Simulation summary

r²SCAN+rVV10 run on BaLaPS [#129] finished: cell volume per atom = 30.0 Å³/atom